First-principles data

When an O atom (bonded to 1 Ga and 2 Zn; to 1 In, 2 Ga and 1 Zn without the defect; 3.10 Å from the defect) at interstitial H (charge +1; as a hydroxyl; nearest metals Zn at 2.4 Å, In at 2.6 Å, Zn at 2.6 Å, Ga at 2.7 Å and In at 2.8 Å) in a-In–Ga–Zn–O with cation ratio In:Ga:Zn = 2:1:1 is calculated with LAK on r²SCAN geometries (remark: such values missed their lab check; a learned potential made the glass; includes a lasting rearrangement of the glass), the oxygen-17 quadrupolar coupling C_Q is 4.26 MHz.

When an O atom (bonded to 1 In, 2 Ga and 1 Zn; 4.00 Å from the defect) at interstitial H (charge +1; as a hydroxyl; nearest metals Zn at 2.4 Å, Zn at 2.5 Å, Zn at 2.5 Å, In at 2.7 Å and Ga at 2.9 Å) in amorphous InGaZnO4 is calculated with LAK on r²SCAN geometries (remark: such values missed their lab check; a learned potential made the glass), the oxygen-17 quadrupolar coupling C_Q is 3.11 MHz.